tetraberyllium boride in #129, (100) face, slab thickness = 8.3 Å by HSE06 hybrid DFT (remark: doubtful: it includes the strain energy of another functional's geometry) => specific surface energy 2.20 J m-2